Calculated properties

compound  system  functional  remark  barrier to pass through the sheet from its physisorption well on the upper side [eV]
one Xe atom on free-standing monolayer h-BN with a 16-atom hole (four rings, fused as in pyrene) whose 10 rim atoms each carry one H  relaxed defect asymmetric between its two sides, one designated the upper  HSE06-D3(BJ) on r2SCAN+rVV10 geometries  r2SCAN+rVV10 missed its lab check on the few such cases measured; partly strain, at r2SCAN+rVV10's lattice constant  0.040